crystal; method; remark; upper-limit estimate of log10(k∞ / s⁻¹) at T = 200 °C; upper-limit estimate of log10(k∞ / s⁻¹) at T = 300 °C; upper-limit estimate of log10(k∞ / s⁻¹) at T = 400 °C
gas-phase reaction LaEt3 → LaEt2 + Et; a collision-limit estimate on CCSD(T)//PBE0-D3(BJ); not checked against measurements; -8.6; -3.6; -0.1
gas-phase reaction ReCp(CO)2(N2) → ReCp(CO)2 + N2; a collision-limit estimate on ωB97M(2)//PBE0-D3(BJ); not checked against measurements; 1.0; 3.9; 5.9
gas-phase reaction In(nPr)3 → In(nPr)2 + nPr; a collision-limit estimate on PBE0-D3(BJ); not checked against measurements; -5.1; -0.5; 2.7
gas-phase reaction Si(OH)2 → Si(OH) + OH; a collision-limit estimate on ωB97M(2)//PBE0-D3(BJ); not checked against measurements; -40.5; -30.3; -23.2